Calculated properties

- As1 W1 (Cmcm, #63), -3% biaxial strain in the (001) plane: DFT (PBEsol) DOS within ~0.4 eV of EF 0.591 states/eV per atom, strain energy Es 26.05 meV per atom, mean biaxial stress (tension positive) -8.543 GPa
- B1 Pt4 U1 (P6/mmm, #191): TM DOS within ~0.4 eV of EF 0.867 states/eV per atom, spin polarisation in the vicinity of the Fermi level 58.92 %, largest local magnetic moment (spin contribution) 2.169 Bohr magnetons
- VHf3S4Te4 (P3m1): DFT (PBEsol) DOS within ~0.4 eV of EF 0.419 states/eV per atom, spin polarisation in the vicinity of the Fermi level 30.67 %, largest local magnetic moment (spin contribution) 1.242 Bohr magnetons
- GeSn3S6Te2 (P3m1): SOGGA DOS within ~0.4 eV of EF 0.275 states/eV per atom
- Hf2Nb2WC5 (R3m), R3m order with 20% unlike pairs: DFT (r2SCAN) DOS within ~0.4 eV of EF 0.274 states/eV per atom
- ordered TaPdGe0.5Si0.5 (Pmc21, #26): HSEsol DOS within ~0.4 eV of EF 0.397 states/eV per atom
- C1 Ge2 Si11 (Imm2, #44), at 6 GPa: SCAN+rVV10 DOS within ~0.4 eV of EF 0.046 states/eV per atom
- Al1 Pd2 Sn1 (P21/c, #14), -2.4% uniaxial strain along [001]: hybrid DFT (HSE06) DOS within ~0.4 eV of EF 0.217 states/eV per atom, applied uniaxial stress (σ > 0 for tension) -2.640 GPa
- La3 N6 Ni2 (I4/mmm, #139), on the lattice of La3Ni2O6: DFT (LDA) DOS within ~0.4 eV of EF 1.019 states/eV per atom
- V2MnPd9 (P4/mmm): r2SCAN+rVV10 DOS within ~0.4 eV of EF 0.872 states/eV per atom, spin polarisation in the vicinity of the Fermi level 37.51 %, largest local magnetic moment (spin contribution) 4.291 Bohr magnetons
- S7 Ta3 Te1 W1 (Pm, #6): hybrid DFT (HSE06) DOS within ~0.4 eV of EF 0.346 states/eV per atom
- Li3 Na1 O4 Pt1 (Cm, #8), Cm order with 58% unlike pairs: r2SCAN+rVV10 DOS within ~0.4 eV of EF 0.676 states/eV per atom
- Se8 Sn3 W1 (R-3m, #166): hybrid DFT (HSE06) (remark: doubtful: the average over energy may be far from the value at the Fermi level itself, and can even change the other way) DOS within ~0.4 eV of EF 0.293 states/eV per atom
- Al1 Mg3 Pd4 (P4/mmm, #123), P4/mmm order with 50% unlike pairs: DFT (PBEsol) DOS within ~0.4 eV of EF 0.363 states/eV per atom, relative energy vs. Im-3m ordering -4.988 meV per atom
- Se8 Ta1 Ti3 (P-3m1, #164): r2SCAN+rVV10 DOS within ~0.4 eV of EF 0.372 states/eV per atom
- Hg1 Se6 Sn5 (C2/m, #12): vdW-DF-cx DOS within ~0.4 eV of EF 0.243 states/eV per atom
- C2 Si1 V1 (P3m1, #156), +0.5% uniaxial strain along [11-20]: DFT (PBEsol) DOS within ~0.4 eV of EF 0.380 states/eV per atom, strain energy Es 0.274 meV per atom, applied uniaxial stress (σ > 0 for tension) 1.545 GPa
- Ba3 Cr1 O9 Ta2 (P-3m1, #164), +2% uniaxial strain along [0001]: r2SCAN-L DOS within ~0.4 eV of EF 0.156 states/eV per atom, spin polarisation in the vicinity of the Fermi level -66.42 %, largest local magnetic moment (spin contribution) 2.364 Bohr magnetons
- Co1 Fe6 Si7 (P4/mmm, #123): hybrid DFT (HSE06) DOS within ~0.4 eV of EF 0.083 states/eV per atom, spin polarisation in the vicinity of the Fermi level 25.27 %, largest local magnetic moment (spin contribution) 1.127 Bohr magnetons
- C1 N4 O1 Zr6 (C2, #5), +3% biaxial strain in the (001) plane: SG4 DOS within ~0.4 eV of EF 0.317 states/eV per atom
- Mo3 S6 Te2 Ti1 (P3m1, #156), +0.8% biaxial strain in the (0001) plane: BEEF-vdW DOS within ~0.4 eV of EF 0.275 states/eV per atom, strain energy Es 1.432 meV per atom, mean biaxial stress (tension positive) 1.483 GPa
- Ag2 Ba1 Se4 Sn1 (P-42c, #112): DFT (r2SCAN) (remark: doubtful: the cell's symmetry or starting geometry may have kept it from a lower structure) DOS within ~0.4 eV of EF 0.340 states/eV per atom, relative energy vs. I-42m ordering 146.1 meV per atom
- Ca1 Cu3 O6 Sn2 (P4mm, #99): rev-vdW-DF2 DOS within ~0.4 eV of EF 0.393 states/eV per atom
- Ba3Au2Zn2P4 (P-3m1), at 2 GPa: DFT (PBEsol) DOS within ~0.4 eV of EF 0.196 states/eV per atom
- LaY3Zn3Ga (R-3m), R-3m order with 50% unlike pairs: hybrid DFT (HSE06) DOS within ~0.4 eV of EF 0.647 states/eV per atom
- Al4 Co5 Ni1 Ti1 W1 (Pmmm, #47): DFT (PBEsol) DOS within ~0.4 eV of EF 0.737 states/eV per atom
- Al2 As1 Ga1 N2 (P3m1, #156), +0.75% biaxial strain in the (10-10) plane: N12 DOS within ~0.4 eV of EF 0.182 states/eV per atom
- Y2AsSb (P-6m2): SOGGA DOS within ~0.4 eV of EF 0.212 states/eV per atom
- Ba2 Ca1 O9 Ru3 (R-3m, #166): DFT (PBEsol) DOS within ~0.4 eV of EF 0.586 states/eV per atom
- Al8 Nb1 Ti3 (Cm, #8): LAK DOS within ~0.4 eV of EF 0.386 states/eV per atom
- Cu3AsSe4 (Pmn21): vdW-DF3-opt2 DOS within ~0.4 eV of EF 0.390 states/eV per atom
- ordered Hf0.5Ti0.5ZrO (P1, #1), at 4.5 GPa: HSE03 DOS within ~0.4 eV of EF 0.265 states/eV per atom